{"formula": "N2H4 adsorbed on NH-precovered Ru(0001) with 5.9 NH per nm²", "case": "slab area 1.02 × 10⁻¹⁴ cm² per cell", "xc": "rev-vdW-DF2", "smallest bond length between N of the adsorbate and Ru of the surface [Å]": 2.20, "d_N–H of the adsorbed species [Å]": 1.03, "r(N–N) within the adsorbate [Å]": 1.47}
{"formula": "Ta(NMe2)5 adsorbed on bare RuAl(110)", "case": "1.00 intact molecules per nm²", "xc": "rev-vdW-DF2", "remark": "at best metastable, as a reacted form is lower in r2SCAN+rVV10", "shortest N_ads–Ru_surf bond distance [Å]": 2.19}